Simulation summary

Q: What does HSE06-D3(BJ)//r2SCAN+rVV10 give for the ligand transfer F* + TiCl4 → Cl* + TiFCl3, which hands Cl to a top Ca atom (originally bonded to 7 F) on CaF2(111) (1.52 nm² cell) (remark: r2SCAN+rVV10 missed its lab check on barriers; a higher saddle may lie on the way; a more strongly bound state lies off this path)?
A: The largest cumulative energy rise from any state to a later one on the reaction and desorption pathway is 1.23 eV.

Q: What does rev-vdW-DF2//r2SCAN+rVV10 give for the reaction O-H* + V(NEtMe)4 → O-V(NEtMe)3* + HNEtMe (first ligand exchange) on SiO2(101) surface (α-cristobalite) bearing 4.9 OH/nm² as single silanols (1.63 nm² supercell) (remark: r2SCAN+rVV10 missed its lab check on barriers; a barrierless path may exist; a higher saddle may lie on the way; other bonds change too; the saddle covers only a later part of the step)?
A: The max(E_j − E_i) over all states i and later states j of the reaction path, including the desorbed state is 0.54 eV.

Q: What does rev-vdW-DF2 give for outward diffusion of O at the Al/Ru-terminated RuAl(110) surface (1.3 O atoms/nm², from its most stable site up to 2.15 Å deep to that on the surface) (remark: not checked against measurements)?
A: The overall activation barrier E_a (not ZPE-corrected) is 0.00 eV, the shift in activation energy due to zero-point vibrations is -0.02 eV and the rate prefactor ν at 300 °C is 6.1e+12 s⁻¹.

Task: estimate the HSE06-D3(BJ)//r2SCAN+rVV10 result for the ligand transfer F* + NbCl5 → Cl* + NbFCl4, which hands Cl to a top Zr atom (originally bonded to 5 F and 3 O) on m-ZrO2(-111) fluorinated to 18.0 F per nm² (1.33 nm² supercell) (remark: r2SCAN+rVV10 missed its lab check on barriers; a higher saddle may lie on the way; other bonds change too; the product has a lower form; the starting site has a lower form; the surface is metastable, as it has a lower form).
Answer: largest cumulative energy rise from any state to a later one on the reaction and desorption pathway 1.84 eV

Q: What does r2SCAN+rVV10 give for the reaction H2O(g) + C2H5* → OH* + C2H6(g) (exchange with a surface group; the molecule's H atom bonds to the surface group's C atom, and the rest of the molecule stays on the surface) at a surface Ga atom on otherwise clean GaN(11-20) (a neighbouring N bears H, 1.14 nm² cell) (remark: not checked against measurements; the path ends above the lowest product, and the step's own rise may be far lower)?
A: The max(E_j − E_i) over all states i and later states j of the reaction path, including the desorbed state is 1.35 eV.

Task: estimate the RPBE on rescaled rev-vdW-DF2 geometries result for subsurface F migration toward the (111) surface of Rh (the most weakly bound atom of an adsorbed layer of 5.3 F atoms/nm² (3 per cell), with the others left on the surface, from its most stable site 2.15 to 4.3 Å deep to that on the surface) (remark: not checked against measurements; a host atom moved far off its site; metastable, as a structure with a displaced host atom lies lower; a lower route may have been missed).
Answer: overall activation barrier E_a (not ZPE-corrected) 0.87 eV

Task: estimate the r2SCAN+rVV10 on rescaled rev-vdW-DF2 geometries result for inward fluorine diffusion at WSi2(112) (tetragonal phase, Si-terminated) (weakest-bound atom of a 4.8 atoms/nm² F adlayer (4 per supercell), from its preferred adsorption site to its preferred subsurface site in the top 2.15 Å, others still adsorbed) (remark: not checked against measurements; the saddle leads to a state with another adatom moved).
Answer: overall activation barrier E_a (not ZPE-corrected) 5.29 eV

Q: What does r2SCAN+rVV10 on rescaled rev-vdW-DF2 geometries give for P migration (outward) at TaSi2(10-12) (Si termination) (initial state: most stable subsurface site down to 2.15 Å, final state: most stable surface site, 1.0 P atoms nm⁻²) (remark: not checked against measurements; a host atom moved far off its site; metastable, as a structure with a displaced host atom lies over 1 eV lower)?
A: The overall activation barrier E_a (not ZPE-corrected) is 0.36 eV.